DFT results

Task: estimate the PBE0-D3(BJ)//ωB97X-D3(BJ) result for Cl-atom loss on electron ionization of gaseous SiHCl$_{2}$ (products: SiHCl⁺ + Cl + 2 e⁻) (remark: not checked against measurements).
Answer: 0 K thermochemical threshold energy 12.52 eV

Q: What does ωB97M-V//ωB97X-D3(BJ) give for the gas-phase dissociative electron attachment e⁻ + Si(nPr)Cl2 → SiCl2⁻ + nPr (remark: not checked against measurements)?
A: The 0 K thermochemical threshold energy is 0.70 eV.

Q: What does CCSD(T)//ωB97X-D3(BJ) give for the H-loss channel forming HOCH$_{2}$CH$_{2}$O⁻ in DEA to gaseous HOCH$_{2}$CH$_{2}$OH (parent molecule: ethylene glycol) (remark: not checked against measurements)?
A: The 0 K thermochemical threshold energy is 2.20 eV.

Task: estimate the PBE0-D3(BJ)//ωB97X-D3(BJ) result for the F-loss channel forming CF$_{2}$CFO⁻ in DEA to gaseous CF$_{3}$COF (parent molecule: trifluoroacetyl fluoride) (remark: not checked against measurements).
Answer: 0 K thermochemical threshold energy 2.82 eV

Q: What does r2SCAN-D4//ωB97X-D3(BJ) give for the gas-phase dissociative ionization e⁻ + RhCp(C2H4) → RhCp⁺ + C2H4 + 2 e⁻ (remark: not checked against measurements)?
A: The 0 K thermochemical threshold energy is 8.55 eV.

Q: What does B2GP-PLYP-D3(BJ)//ωB97X-D3(BJ) give for the gas-phase dissociative ionization e⁻ + Ru(CO)3(NCMe) → Ru(CO)2(NCMe) + CO⁺ + 2 e⁻ (NCMe: acetonitrile) (remark: not checked against measurements)?
A: The 0 K thermochemical threshold energy is 15.77 eV.

Task: estimate the ωB97M-V//ωB97X-D3(BJ) result for the gas-phase dissociative electron attachment e⁻ + Ta(NtBu)(NEtMe) → Ta(NtBu)⁻ + NEtMe (remark: not checked against measurements).
Answer: 0 K thermochemical threshold energy 3.25 eV

Task: estimate the r2SCAN-D4//ωB97X-D3(BJ) result for the gas-phase dissociative ionization e⁻ + MoCl3(OEt) → MoCl3 + OEt⁺ (rearranged) + 2 e⁻ (remark: not checked against measurements).
Answer: 0 K thermochemical threshold energy 9.79 eV

Task: estimate the CCSD(T)//ωB97X-D3(BJ) result for the gas-phase dissociative electron attachment e⁻ + PH2(OtBu) → PH2⁻ + OtBu (remark: not checked against measurements).
Answer: 0 K thermochemical threshold energy 2.17 eV

Q: What does PBE0-D3(BJ)//ωB97X-D3(BJ) give for the gas-phase dissociative electron attachment e⁻ + AlH(NEt2) → AlH + NEt2⁻ (remark: not checked against measurements)?
A: The 0 K thermochemical threshold energy is 1.89 eV.

Q: What does PBE0-D3(BJ)//ωB97X-D3(BJ) give for the gas-phase ion-pair formation e⁻ + SiCl2(NEt2) → SiCl(NEt2)⁺ + Cl⁻ + e⁻ (remark: not checked against measurements)?
A: The 0 K thermochemical threshold energy is 7.48 eV.

Task: estimate the PBE0-D3(BJ)//ωB97X-D3(BJ) result for the gas-phase dissociative ionization e⁻ + GeEtCl3 → GeCl3⁺ + C2H5 + 2 e⁻ (remark: not checked against measurements).
Answer: 0 K thermochemical threshold energy 11.65 eV

Q: What does B2GP-PLYP-D3(BJ)//ωB97X-D3(BJ) give for the gas-phase dissociative ionization e⁻ + TaCl3(NMe2) → TaCl3⁺ + NMe2 + 2 e⁻ (remark: not checked against measurements)?
A: The 0 K thermochemical threshold energy is 11.45 eV.

Task: estimate the B2GP-PLYP-D3(BJ)//ωB97X-D3(BJ) result for the gas-phase dissociative electron attachment e⁻ + InH2(hmds) → InH(hmds) + H⁻ (hmds: bis(trimethylsilyl)amido) (remark: not checked against measurements).
Answer: 0 K thermochemical threshold energy 2.36 eV

Q: What does CCSD(T)//ωB97X-D3(BJ) give for the gas-phase dissociative electron attachment e⁻ + TiHF → TiF + H⁻ (remark: not checked against measurements)?
A: The 0 K thermochemical threshold energy is 2.17 eV.

Q: What does CCSD(T)//ωB97X-D3(BJ) give for the Cl-loss channel forming WF$_{5}$⁻ in DEA to gaseous WF$_{5}$Cl (remark: not checked against measurements; some of this molecule's thresholds have a large triples correction)?
A: The 0 K thermochemical threshold energy is 0.82 eV.

Task: estimate the r2SCAN-D4//ωB97X-D3(BJ) result for the gas-phase dissociative electron attachment e⁻ + Sn(NMe2)4 → Sn(NMe2)3⁻ + NMe2 (remark: not checked against measurements).
Answer: 0 K thermochemical threshold energy -0.19 eV

Q: What does PBE0-D3(BJ)//ωB97X-D3(BJ) give for the gas-phase ion-pair formation e⁻ + Si(iPr)Cl3 → Si(iPr)Cl2⁺ + Cl⁻ + e⁻ (remark: not checked against measurements)?
A: The 0 K thermochemical threshold energy is 8.31 eV.

Q: What does ωB97M-V//ωB97X-D3(BJ) give for the gas-phase dissociative ionization e⁻ + SnCl2Br → SnClBr + Cl⁺ + 2 e⁻ (remark: not checked against measurements)?
A: The 0 K thermochemical threshold energy is 14.89 eV.

Task: estimate the B2GP-PLYP-D3(BJ)//ωB97X-D3(BJ) result for the gas-phase dissociative ionization e⁻ + GaH(PH3) → Ga(PH3) + H⁺ + 2 e⁻ (remark: not checked against measurements).
Answer: 0 K thermochemical threshold energy 16.29 eV

Task: estimate the B2GP-PLYP-D3(BJ)//ωB97X-D3(BJ) result for the gas-phase dissociative electron attachment e⁻ + Ru(CO)2(PMe3) → Ru(CO)(PMe3)⁻ + CO (remark: not checked against measurements).
Answer: 0 K thermochemical threshold energy 1.20 eV

Task: estimate the B2GP-PLYP-D3(BJ)//ωB97X-D3(BJ) result for the gas-phase dissociative electron attachment e⁻ + SiMe(NMe2)2 → Si(NMe2)2 + CH3⁻ (remark: not checked against measurements).
Answer: 0 K thermochemical threshold energy 1.76 eV

Q: What does B2GP-PLYP-D3(BJ)//ωB97X-D3(BJ) give for the gas-phase dissociative ionization e⁻ + GeCl3(SMe) → GeCl2(SMe) + Cl⁺ + 2 e⁻ (remark: not checked against measurements)?
A: The 0 K thermochemical threshold energy is 16.66 eV.

Q: What does ωB97M-V//ωB97X-D3(BJ) give for the gas-phase dissociative ionization e⁻ + OsO4 → OsO3 + O⁺ + 2 e⁻ (remark: not checked against measurements)?
A: The 0 K thermochemical threshold energy is 17.85 eV.

Q: What does PBE0-D3(BJ)//ωB97X-D3(BJ) give for the process C$_{2}$F$_{3}$(g) + e⁻ → C$_{2}$F$_{2}$(g) + F⁺(g) + 2e⁻ (parent molecule: trifluorovinyl radical) (remark: not checked against measurements)?
A: The 0 K thermochemical threshold energy is 20.76 eV.

Task: estimate the B2GP-PLYP-D3(BJ)//ωB97X-D3(BJ) result for the F⁻ + SbFBr⁺ ion-pair channel of gas-phase SbF$_{2}$Br under electron impact (remark: not checked against measurements).
Answer: 0 K thermochemical threshold energy 9.65 eV

Task: estimate the CCSD(T)//ωB97X-D3(BJ) result for the gas-phase dissociative electron attachment e⁻ + Si(SiMe3)F2 → Si(SiMe3)F + F⁻ (remark: not checked against measurements).
Answer: 0 K thermochemical threshold energy 2.20 eV

Task: estimate the r2SCAN-D4//ωB97X-D3(BJ) result for the gas-phase ion-pair formation e⁻ + MeN=CH2 → CH2NCH2⁺ + H⁻ + e⁻ (parent molecule: N-methylmethanimine) (remark: not checked against measurements).
Answer: 0 K thermochemical threshold energy 9.76 eV

Q: What does B2GP-PLYP-D3(BJ)//ωB97X-D3(BJ) give for the dissociative (e,2e) reaction of gas-phase FeF yielding Fe⁺ and atomic F (remark: not checked against measurements; a ground state's spin is unsure)?
A: The 0 K thermochemical threshold energy is 12.39 eV.

Q: What does ωB97M-V//ωB97X-D3(BJ) give for the gas-phase dissociative ionization e⁻ + CuCl(PMe3) → CuCl⁺ + PMe3 + 2 e⁻ (remark: not checked against measurements)?
A: The 0 K thermochemical threshold energy is 12.23 eV.

Q: What does B2GP-PLYP-D3(BJ)//ωB97X-D3(BJ) give for the gas-phase dissociative ionization e⁻ + InF2(NH2) → InF(NH2)⁺ + F + 2 e⁻ (remark: not checked against measurements)?
A: The 0 K thermochemical threshold energy is 12.34 eV.

Q: What does CCSD(T)//ωB97X-D3(BJ) give for the gas-phase dissociative electron attachment e⁻ + GaMeCl2 → GaMeCl + Cl⁻ (remark: not checked against measurements)?
A: The 0 K thermochemical threshold energy is 0.89 eV.